First-principles data

amorphous La2O3, reaction La-O + H2 → La-H + H-O of one molecule with one La-O bond, at one 2.31 Å bond picked as typical, with the attacked La bonded to 5 O, and the leaving O to 4 La at angles of 98°, 103° and 124° to the bond
functional: rev-vdW-DF2 on r²SCAN+rVV10 geometries
remark: not checked against measurements; a learned potential made the glass; other bonds change too; the search is unsure in glasses with a metal
reactant complex energy with respect to the isolated molecule and the empty glass: 0.63 eV

α-cristobalite SiO2(101) with 4.9 single silanols per nm², band of the O-H stretch of weakly hydrogen-bonded OH bonded to Si (2 modes per cell) at the reacting site after the step O-SiMe3* + ZrCl4 → O-ZrCl3* + SiMe3Cl (earlier: SiMe3(NMe2) binds at O-H and loses NMe2 as HNMe2), 1.6 nm² cell
functional: PBEsol
remark: not checked against measurements; the product may have lower forms; rough, from few k-points
in-plane infrared intensity Ix + Iy per cell: 660 km/mol

alpha-Al2O3 [R-3c, rhombohedral], H_{i}–Ca_{Al} pair, charge +2, spin 1, about C1 symmetry, nucleus: O with 4 Al at 1.88 to 2.12 Å and 1 O at 2.14 Å, 7.11 Å from the atom with the most spin
functional: DD-PBE0 on HSE06 geometries
isotropic hyperfine interaction with the oxygen-17 nucleus: -31.4 MHz
A_dip(¹⁷O) (A∥ = A_iso + 2A_dip): -39.3 MHz
¹⁷O CQ: -8.41 MHz
N↑ − N↓ in the atom's Voronoi cell: 0.476 electrons

Mo1 P1 [P-6m2, hexagonal], Bi diffusion via vacancies, Mo-site species + V_Mo pair, chemical-potential range cut off by elemental precipitation or spontaneous vacancies, stability against other compounds not imposed
functional: PBEsol on r²SCAN geometries
remark: the same calculation in r2SCAN missed its lab check; a structure wasn't relaxed in its final electronic state; a saddle isn't fully relaxed; an upper bound; diffusion in real samples may be far faster
Q with thermal equilibrium vacancies (Mo-rich limit): 6.06 eV
Q with thermal equilibrium vacancies (P-rich limit): 4.54 eV

reaction Ni(Me-amd)* → Ni* + Me-amd* on Si-terminated NiSi2(111) precovered with 5.2 Cl per nm², 1.15 nm² cell, Me-amd: N,N'-dimethylacetamidinate
functional: r²SCAN+rVV10//rev-vdW-DF2
remark: the same calculation in rev-vdW-DF2 missed its lab check on clean surfaces' barriers; the clean surface was searched harder than the layer
transition-state energy relative to that on the clean surface, both referenced to the gas phase: 0.29 eV

interstitial Cl in amorphous InGaZnO4 of low density (4.75 g/cm³), at a site where it rests at charge -1 as a chloride ion, with Cl bonded to Zn at 2.42 Å, In at 2.66 Å, Fermi level at the conduction band minimum, against ½Cl2
functional: HISS
remark: a learned potential made the glass; not checked against measurements; one site in one model; includes a lasting rearrangement of the glass
defect formation energy, q = -1: -2.12 eV

gas-phase proton-transfer reaction W(OH)Cl5 + H2O → W(OH)2Cl4 + HCl
functional: ωB97X-D3(BJ)
ΔrS(298 K, 1 bar): -12.9 J/(mol K)
zero-point energy correction to the reaction enthalpy: -4.5 kJ mol⁻¹

one Ni interstitial in carbon-doped oxide (SiCOH) with one in four bridges being CH2, q = +2, midgap Fermi level, mean over the most stable site in each supercell
functional: PBEsol on r²SCAN geometries
remark: not checked against measurements; the glass is a bond-switching model
solution energy relative to bulk Ni: 6.09 eV
solution energy relative to a free Ni atom: 0.63 eV

ZrO2/SiO2 on Si(001), O atom (bonded to 2 Si at 1.65 to 1.66 Å with an angle of 144°; 6.9 Å from the defect's centre; 0.1 Å into the Si from the Si/SiO2 interface at the channel's upper face) at interstitial H (charge -1; 2.7 Å into the amorphous SiO2 from the SiO2/ZrO2 interface nearest the channel's upper face) in a stack
functional: HSE06 ΔSCF
remark: atoms' shifts narrowly missed their lab check; one small model of the interface; includes this model's interface dipole
O 1s XPS peak shift on the binding-energy scale, measured from the mean position inside the defect-free amorphous SiO2 covering the top of the channel: -1.05 eV

adsorbate-free Pt(111), surface Pt atom (bonded to 9 Pt, and to N of the adsorbate; 0.1 Å above the adsorbate-free surface's top heavy atom; one of 3 alike) beside the adsorbed product of the step NH2* → NH* + H* (earlier: NH2 is adsorbed alone), adsorbed at an areal density of 0.94/nm²
functional: PBEsol ΔSCF on r²SCAN+rVV10 geometries
remark: the program warned about the relaxation's electronic state; the product may have lower forms
Pt 4f7/2 BE (vs. EF, one-point calibration to experiment): 71.35 eV
Pt 4f7/2 chemical shift referenced to the substrate's own Pt 4f7/2 line: 0.29 eV

glassy Ga2O3, Ga atom (bonded to 5 O; 3.74 Å from the defect) at interstitial H (charge -1; as a hydroxyl; nearest metals Ga at 2.4 Å, Ga at 2.6 Å, Ga at 3.0 Å, Ga at 3.4 Å and Ga at 3.4 Å)
functional: HSE06 on r²SCAN geometries
remark: such values missed their lab check; a learned potential made the glass; metals trap two of the electrons; includes a lasting rearrangement of the glass
nuclear quadrupole coupling constant C_Q of ⁷¹Ga: -23.6 MHz

diamond cubic Si [Fd-3m], Sn on Si's site next to interstitial Ni, net spin 1 μB at charge +1 and 0 μB at charge 0
functional: HSE06
remark: the pair isn't bound at some charges; such barriers missed their lab check, and real ones can be far lower
Marcus barrier for electron capture in charge state +1: 2.05 eV
Marcus barrier for hole capture in charge state 0: 0.01 eV

dangling bond on a Ge atom bound to three Si atoms in the vicinity of the unstrained Si0.75Ge0.25(001)–SiO2 interface, 0.5 Å into the Si0.75Ge0.25 from interface 2, total charge 0, reaction: Ge• + HF → Ge-F + H
functional: HISS
remark: one path at one site in one model; not checked against measurements
reaction energy referenced to isolated reactants, with the products fully separated: 1.11 eV

SiH2Cl2* → SiH2Cl* + Cl* over Si-terminated CoSi2(111) in the presence of 0.7 iPr-DAD per nm², 1.49 nm² cell, iPr-dad: 1,4-diisopropyl-1,4-diazabutadiene
functional: rev-vdW-DF2
Si-Cl separation at the saddle point for the dissociating bond: 2.30 angstrom
magnitude of the imaginary frequency at the transition state in the rigid-slab approximation: 104 cm-1
net charge on the adsorbate at the saddle point (Bader partitioning): -0.37 e
zero-point vibrational energy correction to the forward reaction barrier: -0.04 eV

C1 N4 Si2 [Aea2, orthorhombic], point defect Bi_{C}
functional: DD-RSH-CAM
remark: this charge state isn't settled
closest bismuth–nitrogen distance, charge state +1: 2.07 angstrom
Bi off-site displacement, q = +1: 1.57 angstrom
closest bismuth–nitrogen distance, charge state 0: 2.03 angstrom
Bi off-site displacement, q = 0: 1.14 angstrom
closest bismuth–nitrogen distance, charge state -1: 1.98 angstrom
Bi off-site displacement, q = -1: 1.03 angstrom

gaseous MoF4I2
functional: ωB97X-D3(BJ)
dipole moment: 0.00 D

freestanding anatase (I41/amd) TiO2 (101) slab with 6 cation layers, bare 2×1 supercell of 39 Å² with 1 Sr substituting for Ti and 1 O vacancy, dopants in cation layer 2 from the surface
functional: PBEsol on r²SCAN+rVV10 geometries
remark: the same calculation in r2SCAN+rVV10 missed its lab check
dopant segregation energy referenced to the mid-film site, negative when segregation is favored: -0.556 eV per Sr

Si-terminated C49-TiSi2(021) surface with one Si atom 5.4 Å below it replaced by H, axes a < c < b, H sits at the side of the vacancy, whose formation is included
functional: r²SCAN+rVV10 on rescaled rev-vdW-DF2 geometries
remark: the same calculation in rev-vdW-DF2 missed its lab check on pure metals; the real surface would probably be partly covered by its own adatoms
energy to substitute H for Si, with H from ½ H2(g) and Si returned to Si(s): 1.42 eV

V adatom on Ir(100)
functional: transition-state theory on PBEsol with r²SCAN+rVV10's prefactor
remark: the same calculation in r2SCAN+rVV10 missed its lab check on barriers
hopping rate per path in the easiest direction at 25 °C: 2.4e-06 s⁻¹
hopping rate per path in the easiest direction at 100 °C: 0.012 s⁻¹
hopping rate per path in the easiest direction at 250 °C: 190 s⁻¹
hopping rate per path in the easiest direction at 400 °C: 41000 s⁻¹

2D NbOCl2 (monolayer, NbOI2 prototype), strain -1% biaxial, cell's pair of metals displaced oppositely, in-plane cell taken from the polar phase
functional: r²SCAN
remark: not checked against measurements
energy difference ΔE (this structure minus the polar one): 7.03 meV per 8-atom cell

single molybdenum adatom at an A-type step, with its square microfacet, on Ag(111)
functional: RPBE
remark: the same calculation in r2SCAN+rVV10 missed its lab check on metal adatoms; the adatom is metastable, as it's lower once it enters or rearranges the surface
adsorption energy at the step foot, relative to the free atom (negative = bound): -2.028 eV

T-phase (P4mm) PbZr0.5Ti0.5O3 (001) layer between two grounded Pd (001) contacts, 16 cation planes thick, ending in (Zr,Ti)O2 below and PbO above, ordered alloy, fcc Pd strained to fit the film, single domain, polarized toward the top interface, at the interface that the polarization points away from
functional: r²SCAN+rVV10
remark: not checked against measurements
areal number density of film O to electrode Pd contacts: 12.6 per nm²
shortest contact distance between film O and electrode Pd atoms: 2.06 angstrom
interatomic distance averaged over O(film)···Pd(electrode) contacts: 2.06 angstrom
areal number density of film Zr to electrode Pd contacts: 12.6 per nm²
shortest contact distance between film Zr and electrode Pd atoms: 3.10 angstrom
interatomic distance averaged over Zr(film)···Pd(electrode) contacts: 3.10 angstrom

electron-induced fragmentation of AlCl2(hmds) vapor into AlCl2 + hmds⁺ (rearranged) + 2 e⁻, hmds: bis(trimethylsilyl)amido
functional: r²SCAN-D4//ωB97X-D3(BJ)
remark: not checked against measurements
0 K thermochemical limit for the reaction: 10.34 eV

a-InGaZnO (In:Ga:Zn = 4:1:1), Ga atom (neighbours O at 1.84, 1.85 and 1.87 Å; H at 1.59 Å; nearest metal Ga at 3.27 Å; 1.59 Å from the defect) at an O vacancy holding one H (charge +1; as H on metal; the missing O was bonded to 2 In and 1 Ga; nearest metals Ga at 1.7 Å, In at 2.4 Å, In at 2.6 Å, In at 3.3 Å and In at 3.6 Å)
functional: LAK ΔSCF on r²SCAN geometries
remark: not checked against measurements; a learned potential made the glass; without the cell's charged background, about 0.2 eV higher per unit of positive charge
gallium 2p core-level binding energy minus its mean value in the film without defects: 0.07 eV

reconstructed clean monoclinic HfO2(001) after replacing O with S at a density of 0.9 per nm², recoil ejection of Hf from the surface, θ = 0° kick along the outward normal to Hf, anchored by 5 Hf-O and 1 Hf-S bonds, 0.88 Å below the highest atom, 1.06 nm² cell, 0 K
functional: r²SCAN+rVV10 on r²SCAN geometries
remark: not checked against measurements
unrelaxed binding energy of Hf (cost of removal as a neutral atom, all atoms fixed): 23.50 eV

amorphous indium-gallium oxide (3:1 In:Ga), In atom (neighbours O at 2.07, 2.15, 2.19, 2.29 and 2.32 Å; H at 1.86 Å; nearest metal In at 3.13 Å; 1.86 Å from the defect) at an O vacancy with one H 3.2 Å away (charge -1; as H on metal; the missing O was bonded to 4 In; the metals nearest to the vacant site are In at 1.8 Å, In at 1.8 Å, In at 2.4 Å, In at 3.8 Å and In at 3.8 Å)
functional: LAK on r²SCAN geometries
remark: such values missed their lab check, which had only other elements; a learned potential made the glass; metals trap two of the electrons, and in HSE06 such forms are almost never as stable as charge +1
C_Q(¹¹⁵In): -210 MHz
quadrupole asymmetry parameter η: 0.48

Sn-doped polar orthorhombic HfO2 (Pca2₁) with Sn on 6.25% of cation sites, polar-phase (111) in-plane lattice, ε∥ = +2%, this phase in its lowest-energy epitaxial orientation, single quasirandom Hf30Sn2O64 supercell
functional: r²SCAN+rVV10
remark: not checked against measurements
theoretical energy gap (counting any defect levels): 4.47 eV

rutile GeO2 [P4_2/mnm, tetragonal], v_{Ge}–Sb_{Ge} pair, charge -2, spin 1/2, about C1 symmetry, nucleus: Sb with 6 O at 1.86 to 2.04 Å, part of the defect, 4.44 Å from the atom with the most spin
functional: r²SCAN on HSE06 geometries
N↑ − N↓ in the atom's Voronoi cell: 0.000 electrons

Zn4SeS3 [P-43m], interstitial Cr, an ordered alloy
functional: r²SCAN with HSE06 band edges
remark: a lower state may be missing; less sure for a partly filled d or f shell; the host's gap may be too narrow
charge-state transition level (+2/+1) referenced to the VBM: 0.98 eV
charge-state transition level (+2/+1) under the CBM: 2.05 eV
charge-state transition level (+1/0) referenced to the VBM: 2.92 eV
charge-state transition level (+1/0) under the CBM: 0.12 eV

α-Ge, v_{Ge}–As_{Ge} pair, at the measured lattice, charge -1, atom: As with 3 Ge at 2.48 Å, part of the defect
functional: PBEsol ΔSCF on r²SCAN geometries
remark: such values missed their lab check; the ground state's spin is unsure; one k-point can split like atoms by about 0.3 eV; less sure, as charge may have moved towards the hole
ΔEB(As 3d) relative to As_Ge (q = +1): -1.03 eV

dissociation of adsorbed RuCl2 into RuCl* and Cl* on the Ru/Si-terminated (110) surface of CsCl-type RuSi at an extra Si precoverage of 14.4 nm⁻², slab cell with a surface area of 0.97 nm²
functional: rev-vdW-DF2
remark: this method missed its lab check on clean surfaces' barriers; the surface itself rearranges; an adsorbed state may be short-lived; the saddle has no imaginary mode on a rigid slab; a lower path, on which other bonds change too, may exist
activation barrier relative to the adsorbed reactant: 0.47 eV

amorphous In-Ga-Zn oxide (In:Ga:Zn = 1:3:6), Zn atom (bonded to 4 O; 3.68 Å from the defect) at an O vacancy holding one H (charge -1; as H on metal; the missing O was bonded to 1 Ga and 3 Zn; nearest metals Zn at 1.5 Å, Ga at 1.7 Å, Zn at 2.0 Å, Zn at 2.3 Å and Ga at 3.5 Å)
functional: r²SCAN
remark: not checked against measurements; a learned potential made the glass; metals trap two of the electrons, and in HSE06 such forms are almost never as stable as charge +1; without the cell's charged background, about 0.2 eV higher per unit of positive charge; with the core hole its sign may differ
initial-state contribution to the Zn 1s binding energy shift from the average over Zn atoms in the defect-free film: -0.09 eV
initial-state chemical shift of the Zn 1s XPS binding energy from the same atom's defect-free value: -0.10 eV